Simulation summary

Formula & Space group & System & Functional & Share of Se p at the bottom of a free layer's empty states [%] \\
\hline
trigonal Pb$_2$Bi$_2$Se$_5$ & P-3m1, #164 & orbitals: Bi Pb Se & r2SCAN+rVV10 & 4 \\